Computed values

1. AgCuO₆V₂ (space group R3): r²SCAN+rVV10 (remark: doubtful: it includes the strain energy of another functional's geometry) energy of mixing ΔE_mix (reference states: CuVO₃ and AgVO₃, both in space group R3̄) 26.47 meV/atom